TlBi2O2Cl5 (C2221) by HSE06+D3 → computed E<sub>g</sub> 2.85 eV
Tl2AlSe2Br (Cccm) by r²SCAN+rVV10 → average volume per atom 28.8 Å³ per atom
RbBaF<sub>3</sub> (Pnma) by r2SCAN → theoretical density 4.05 g/cm^3, energy above the convex hull of competing phases 77 meV per atom, atomisation energy per atom 4.67 eV/atom
MgNbN<sub>2</sub> (I4<sub>1</sub>/amd) by r2SCAN → theoretical density 5.89 g/cm^3, atomisation energy per atom 5.68 eV/atom, density of states at the Fermi level 0.22 per eV per atom
Ag–0.12% Bi with a grain size of 80 nm and Σ5(100) twist grain boundaries by VASP (PBEsol) with Borisov's relation → E<sub>a</sub>(Ag) at the annealed GB coverage 0.649 eV, solute concentration in the bulk of the grains 0.077 at%, ΔE<sub>seg</sub> -0.399 eV
BaHg<sub>2</sub>CdS<sub>4</sub> (I222) by HSE06 → computed smallest direct band-gap energy E<sub>g</sub>,dir 2.74 eV
Ni3Sn-type UPt<sub>3</sub> by r2SCAN → total magnetic moment per atom 0.47 Bohr magnetons per atom
GaSb, doped with 10^20.3 cm⁻³ Cd, grown at 700 °C with anion share 0.8 by our DFT code (r²SCAN) → log10 of the free hole concentration p in cm⁻³ 20.30, log10 dopant solubility [cm^-3] 20.32, supersaturation Δμ -0.0111 eV
SrNi2B2C (I4/mmm), (101) surface, no spin by r2SCAN → surface energy σ 1.42 J/m2
BaTh₂N₃ (P3̄m1, No. 164), (0001)-oriented surface, same orientation, cut at a different position by r2SCAN → surface energy σ 0.96 J/m2
KZnSb (P-6m2), gap: HSE06, wavelength: 589, thickness: 500 by HSE06 (with PBE's spin-orbit coupling added) → computed direct–fundamental bandgap difference ΔE<sub>g</sub> with spin-orbit coupling (SOC) 0.18 eV
magnesium thiogallate (MgGa<sub>2</sub>S<sub>4</sub>) (I-4) by HSE06 → computed smallest direct band-gap energy E<sub>g</sub>,dir 3.91 eV